Simulation summary

Formula & Space group & Case & Theory & Remark & Result \\
\hline
α-cristobalite SiO$_2$(101) with single silanols (one OH per surface Si) at 4.9 per nm² & - & reaction O-H* + SiMe2(NMe2)2 → O-SiMe2(NMe2)* + HNMe2 (first ligand exchange), 1.63 nm² surface cell & ωB97M-V//r²SCAN+rVV10 & not checked against measurements & adsorption energy before reaction (negative if bound) -0.97 eV; reaction energy (from the separated reactants to the separated products) -1.00 eV; reaction energy (from the separated reactants to the separated products, at the best site found) -1.28 eV \\
gas-phase dissociative electron attachment e⁻ + TaMeCl3 → TaCl3⁻ + CH3 & - & - & r²SCAN-D4//ωB97X-D3(BJ) & not checked against measurements; a ground state's spin is unsure & thermochemical threshold energy at 0 K 1.44 eV \\
gas-phase protolysis Cu(acac)2 + HI → Cu(acac)I + Hacac & - & Hacac: acetylacetone (enol), acac: acetylacetonate & transition-state theory with Eckart tunneling on r²SCAN-D4//ωB97X-D3(BJ) & the same calculation in ωB97M-V missed its lab check on rates; overstated, as the saddle lies below the reactants & log10 of the rate constant in cm³ molecule⁻¹ s⁻¹ (100 °C, high-pressure limit) -12.8; log10 of the rate constant in cm³ molecule⁻¹ s⁻¹ (200 °C, high-pressure limit) -13.0; log10 of the rate constant in cm³ molecule⁻¹ s⁻¹ (300 °C, high-pressure limit) -13.1; log10 of the rate constant in cm³ molecule⁻¹ s⁻¹ (400 °C, high-pressure limit) -13.2 \\
amorphous In-Ga-Zn oxide (In:Ga:Zn = 2:1:1) & - & O atom (neighbours Zn at 1.96 Å (which has 4 O), Zn at 2.23 Å (5 O), In at 2.24 Å (4 O), In at 2.28 Å (6 O); 2.89 Å from the defect) at an O vacancy holding one H (charge +1; as H on metal; the missing O was bonded to 2 In and 1 Ga; nearest metals In at 2.1 Å, In at 2.4 Å, Zn at 2.6 Å, Ga at 2.7 Å and Zn at 3.1 Å) & HSE06 on r²SCAN geometries & such values missed their lab check; a learned potential made the glass; the sign means little, as η is near 1 & quadrupole coupling C_Q of ¹⁷O 1.09 MHz; field-gradient asymmetry η 0.92 \\
ionizing electron–Ru(C$_2$H$_4$)(CO)$_3$ collision in the gas phase that yields the Ru(CO)$_3$ cation, a neutral C$_2$H$_4$ fragment and 2 free electrons & - & - & ωB97M-V//ωB97X-D3(BJ) & not checked against measurements; far from the other functionals & thermochemical threshold energy at 0 K 8.59 eV \\
amorphous HfO$_2$ with 6.7 OH/nm² & - & reaction O-[C4H12NSi]* + Hf(NMe2)4 → O-Hf(NMe2)3* + [C4H12NSi]NMe2 (Hf(NMe2)4 = tetrakis(dimethylamido)hafnium) at a full inhibitor layer of bis(dimethylamino)dimethylsilane (bound by SiMe2(NMe2)2 + H* → SiC4H12N* + C2H7N; 1.7 per nm²), 10 Pa gas pressure, 1.19 nm² cell & transition-state theory on r²SCAN+rVV10 & not checked against measurements; a higher saddle may lie on the way; an unconfirmed saddle; one patch of a glass that a learned potential made; other bonds change too; with estimated vibrations & log10 of the prefactor of the reaction from the adsorbed state in s⁻¹ (250 °C) 7.5; log10 of the rate constant of the reaction from the adsorbed state in s⁻¹ (250 °C) -10.6 \\
gaseous Ga(C7H13N)(N3)H2 (C7H13N has SMILES C1CN2CCC1CC2) & - & from the crystal with space group P21/c, 8 formula units per primitive cell, an ordered model of a disordered crystal & rev-vdW-DF2 & - & dipole moment 7.75 D; mean Ga-N bond length 2.025 Å \\
p(2×2) asymmetric-dimer reconstruction of clean Si(100) & - & surface Si atom (bonded to 3 Si, and to W of the adsorbate; 0.1 Å below the adsorbate-free surface's top heavy atom) beside reacted W(CO)6 (split into C5O5W (on Si) and CO (on Si)), adsorbate coverage of 0.85 per nm² & HSE06 ΔSCF on r²SCAN+rVV10 geometries & its lab check passed, but had no case like this; other products may be lower & core-level Si 2p3/2 binding energy (from the vacuum level of the adsorbate-free surface, calibrated to one measured line) 104.63 eV; core-level Si 2p3/2 binding-energy shift (relative to the substrate's own line) 0.34 eV \\
TaRu & P4/mmm & r2SCAN structure & r²SCAN + Boltzmann transport with a constant relaxation time & this method missed its lab check on Hall coefficients for a constant mean free path; the lattice has imaginary phonons at 295 K in one or more functionals; the mean Hall coefficient's sign depends on the scattering that is assumed & ordinary weak-field Hall coefficient at 295 K (negative if electron-like) (field along a) 0.109 ×10⁻¹⁰ m³/C; ordinary weak-field Hall coefficient at 295 K (negative if electron-like) (field along c) 0.159 ×10⁻¹⁰ m³/C; ordinary weak-field Hall coefficient at 295 K (negative if electron-like) (averaged over directions) 0.126 ×10⁻¹⁰ m³/C \\
reaction Ru(acac)(CO)* → Ru(acac)* + CO* on Ru(10-15) & - & acac: acetylacetonate & harmonic transition-state theory on rev-vdW-DF2 & this method missed its lab check on barriers & log10 of the forward rate constant in s⁻¹ (200 °C) 11.2; log10 of the forward rate constant in s⁻¹ (300 °C) 11.5; log10 of the forward rate constant in s⁻¹ (400 °C) 11.7; log10 of the backward rate constant in s⁻¹ (300 °C, per site at unit coverages) 11.3 \\
MeCHO adsorbed on amorphous Si2N2O with 1.7 NH2, 3.4 OH and 3.4 NH per nm² & - & coverage 0.85 per nm², reacted: C2H6NO (with NH2 from the surface, on Si) & ωB97M-V//r²SCAN+rVV10 & not checked against measurements; one small patch, and a learned potential made the glass; the surface is metastable, as it has a lower form; other products may be lower & reactive adsorption energy from the gas (negative if exothermic) -1.30 eV \\
amorphous In-Ga-Zn oxide (In:Ga:Zn = 3:1:2) & - & O atom (bonded to 2 In and 1 Zn; 2.94 Å from the defect) at an O vacancy holding two H (charge 0; as two H on metals; the missing O was bonded to 1 In, 1 Ga and 2 Zn; nearest metals Zn at 1.9 Å, Ga at 1.9 Å, Zn at 2.2 Å, In at 2.8 Å and Ga at 3.4 Å) & r2SCAN & not checked against measurements; a learned potential made the glass; with the core hole its sign may differ & initial-state O 1s binding-energy shift (relative to its element's mean in the defect-free film) -0.81 eV; initial-state O 1s binding-energy shift (relative to the same atom without the defect) -0.25 eV \\
LaMgCu2 & P63/mmc & r2SCAN structure & LAK & - & mean Fermi velocity 5.11 ×10⁵ m/s \\
the gas-phase ion-pair formation e⁻ + H2NCH2CH2NH2 → CH2NH2⁺ + CH2NH2⁻ + e⁻ & - & parent molecule: ethylenediamine & B2GP-PLYP-D3(BJ)//ωB97X-D3(BJ) & not checked against measurements & thermochemical threshold energy at 0 K 9.95 eV \\
gaseous Fe(PF3)3 & - & name: tris(trifluorophosphine)iron & r²SCAN-D4//ωB97X-D3(BJ) & not checked against measurements; a ground state's spin is unsure & adiabatic electron affinity 2.12 eV; anion vertical detachment energy 2.33 eV \\
monoclinic ZrO2 & P21/c & B on Zr's site, charge -1, B relaxed off the site, like an interstitial beside a vacancy, no free-carrier scattering, 1e20 defects/cm³ & r²SCAN + T-matrix and Boltzmann transport & this method missed its lab check on dopants that give free carriers; the host's anharmonic force constants fit less well than usual & mean phonon-defect scattering rate from the mass change alone (1.5 THz) 0.35 ns⁻¹; mean phonon-defect scattering rate from the mass change alone (2 THz) 1.0 ns⁻¹; mean phonon-defect scattering rate from the mass change alone (3 THz) 5.4 ns⁻¹; mean phonon-defect scattering rate from the mass change alone (4 THz) 15 ns⁻¹; mean phonon-defect scattering rate from the mass change alone (6 THz) 66 ns⁻¹; mean phonon-defect scattering rate from the mass change alone (8 THz) 59 ns⁻¹ \\
protolytic cleavage of a ligand from AlF₃ by (CH₃)₂NNH₂ yielding Al(CH₃N(CH₃)NH)F₂ and HF in the gas phase & - & - & collision-limit rate theory on CCSD(T)//ωB97X-D3(BJ) & the same calculation in ωB97M-V missed its lab check on rates; no saddle was found, and the real rate may be far lower; the pair may be trapped as a complex & log10 of an upper bound on the rate constant in cm³ molecule⁻¹ s⁻¹ (100 °C, high-pressure limit) -18.0; log10 of an upper bound on the rate constant in cm³ molecule⁻¹ s⁻¹ (200 °C, high-pressure limit) -16.3; log10 of an upper bound on the rate constant in cm³ molecule⁻¹ s⁻¹ (300 °C, high-pressure limit) -15.2; log10 of an upper bound on the rate constant in cm³ molecule⁻¹ s⁻¹ (400 °C, high-pressure limit) -14.4 \\
aqueous cleavage of the Si-O bond of Si(OPO(OH)2)(OSiH3)2-OSiH3 (a cluster model of SiO2) by water & - & in neat water with 3 additional explicit waters, associative route & ωB97M-V/SMD//B3LYP-D4 & this method missed its lab check & Gibbs energy barrier at 25 °C (largest rise from the reactants or any minimum reached first) 60.6 kJ/mol; log10 of the Eyring rate per bond in s⁻¹ (25 °C, in pure water) 2.2 \\
4H-SiC & P6$_3$mc, no. 186 & As$_{Si}$-V$_{C}$ complex, 4H polytype, charge 0, spin 1/2, on the hexagonal site of Si and the quasi-cubic site of C, about Cs symmetry, nucleus: C with 4 Si at 1.87 to 1.91 Å, 4.8 Å from the atom with the most spin, mean of 2 alike & DD-PBE0 on HSE06 geometries & - & isotropic ¹³C hyperfine coupling a 31.4 MHz; axial ¹³C hyperfine coupling b (A∥ = a + 2b) 3.57 MHz; net spin on the atom (in its Voronoi cell) 0.039 electrons \\
a free-standing (100) film of 2 cation layers cut from antipolar orthorhombic (Pbca) Hf0.5Zr0.5O2 & - & indexed on a 10.0 × 5.2 × 5.1 Å cell, Hf and Zr in alternate planes, bare & one-shot HSE06 on r²SCAN+rVV10 orbitals and geometries & this method missed its lab check; the k-mesh can miss a band edge & ionisation energy (from the bulk band edge, mean of both faces) 8.15 eV \\
wurtzite AlN with 16.7% Gd on the cation sublattice & - & (0001) film biaxially strained by +3%, one Al$_{40}$Gd$_8$N$_{48}$ SQS, P reversal in 48 f.u., lowest path found, path unconstrained & r²SCAN+rVV10 & 4f levels left out & volume per cation site (at the transition state) 24.07 Å³; c/a ratio (at the transition state) 1.513; calculated band gap (at the transition state) 3.10 eV \\
FSG dielectric (SiOF) with [F] = 7 at.% (Si$_{36}$F$_8$O$_{68}$) & - & one NO molecule & r²SCAN on r²SCAN+rVV10 geometries & not checked against measurements; the glass is a bond-switching model; the search can miss sites where the gas takes an electron or reacts; in some cells a lower path may be missing & barrier to permeation (highest point of the easiest path through the glass, relative to the free gas, median over 5 cells) 0.56 eV; barrier to diffusion (highest point of the easiest path through the glass, relative to the lowest site, median over 5 cells) 0.67 eV \\
a-InGaZnO (In:Ga:Zn = 5:1:6) & - & In atom (bonded to 6 O; 3.57 Å from the defect) at an O vacancy holding one H (charge -1; as H on metal; the missing O was bonded to 1 In and 3 Zn; nearest metals Zn at 1.6 Å, Zn at 1.8 Å, In at 2.0 Å, Zn at 2.2 Å and Zn at 3.1 Å) & r2SCAN & such values missed their lab check, which had only other elements; a learned potential made the glass; it may ionize in a larger cell; metals trap two of the electrons, and in HSE06 such forms are almost never as stable as charge +1 & quadrupole coupling C_Q of ¹¹⁵In 145 MHz; field-gradient asymmetry η 0.88 \\
cubic Al1 Au2 Hf1 & Fm-3m, no. 225 & r2SCAN-relaxed structure & LAK & the lattice has imaginary phonons at 295 K in one or more functionals & ballistic conductance per area (across the (001) plane) 0.520 ×10¹⁵ S/m²; ballistic conductance per area (across the (110) plane) 0.548 ×10¹⁵ S/m²; ballistic conductance per area (across the (111) plane) 0.583 ×10¹⁵ S/m² \\
an isolated pair of neutral Ni and Tc atoms & - & lowest electronic state found, relative to the separate atoms & scalar-relativistic r²SCAN & not checked against measurements & interaction energy (0.7 Å apart) 545.7 eV; interaction energy (0.8 Å apart) 307.8 eV \\
clean C54-TiSi$_2$(001) & - & MoO2Br2 adsorbed, 1.57 nm² supercell & optB88-vdW//r²SCAN+rVV10 & not checked against measurements; includes a rearrangement of the surface; the slab has a lower form & molecular adsorption energy (negative if bound) -5.49 eV \\
Hf$_{0.5}$Zr$_{0.5}$O$_2$ (polar orthorhombic, Pca2_1) co-doped with La on 3.12% and Sc on 3.12% of cation sites, with charge-compensating vacancies on 1.56% of the O sublattice & - & zero external stress, single Hf$_{15}$Zr$_{15}$LaScO$_{63}$ SQS cell, lowest-lying free (unconstrained) switching path found, 32-f.u. cell & HSE06 on r²SCAN+rVV10 geometries & not checked against measurements & switching barrier 33.8 meV per formula unit \\
non-crystalline AlF$_3$ & - & reaction Al* + F* + CH4(g) → Al(CH3)* + HF(g) at a top Al atom (originally bonded to 5 F), 1.39 nm² surface cell & RPBE//r²SCAN+rVV10 & not checked against measurements; one site of one small amorphous model & reaction energy of the ligand's uptake 1.81 eV \\
amorphous Si$_3$N$_4$ film surface with NH$_2$ and NH site densities of 4.3 and 4.3 nm⁻², respectively & - & reaction N-H* + MoCl5 → N-MoCl4* + HCl at a full inhibitor layer of CF3C2H4SH (bound by CF3C2H4SH + NH2* → C3H4SF3* + NH3; 3.4 per nm²), less one molecule per cell,, 10 Pa gas pressure, 1.16 nm² cell & transition-state theory on r²SCAN+rVV10 & not checked against measurements; from a constrained structure, not a true saddle; its edge-sharing tetrahedra may be unusually reactive; one patch of a glass that a learned potential made; the reference layer relaxed to a lower form; the slab has a lower form; with estimated vibrations & log10 of the net rate per site in s⁻¹, ignoring competing reactions (250 °C) -0.9; log10 of the net rate per site in s⁻¹, ignoring competing reactions (400 °C) -1.1; log10 of the net rate per site in s⁻¹, ignoring competing reactions (550 °C) -1.3 \\
Si(001)/SiO$_2$/HfO$_2$ stack & - & O atom (bonded to 2 Si at 1.61 to 1.64 Å with an angle of 140°; 3.5 Å from the defect's centre; 0.8 Å into the amorphous SiO2 from the Si/SiO2 interface at the channel's lower face) at a Si dangling bond (backed by three Si) (charge 0; spin moment 1 μB; 0.7 Å into the Si from the Si/SiO2 interface at the channel's lower face) in a stack & HSE06 & one small model of the interface & intrinsic-atomic-orbital (IAO) charge of O (ground state) -0.90 e \\
a-InGaZnO (In:Ga:Zn = 2:1:3) & - & In atom (bonded to 6 O; 3.93 Å from the defect) at an O vacancy holding one H (charge -1; as H on metal; the missing O was bonded to 1 In, 1 Ga and 2 Zn; nearest metals In at 1.9 Å, Ga at 1.9 Å, Zn at 2.4 Å, Zn at 2.4 Å and Zn at 3.4 Å) & r2SCAN & such values missed their lab check, which had only other elements; a learned potential made the glass; it may ionize in a larger cell; metals trap two of the electrons, and in HSE06 such forms are almost never as stable as charge +1 & quadrupole coupling C_Q of ¹¹⁵In 274 MHz; field-gradient asymmetry η 0.50 \\
reaction I2* → 2 I* on Ni-terminated δ-Ni2Si(100) (axes b < a < c) & - & - & rev-vdW-DF2 & the saddle is mainly another motion than the bond's breaking; a reactant or product has no intact minimum & I-I distance in the transition state (breaking bond) 2.97 Å; magnitude of the transition state's imaginary frequency (rigid slab) 13 cm-1; net Bader charge on the adsorbate in the transition state -0.26 e \\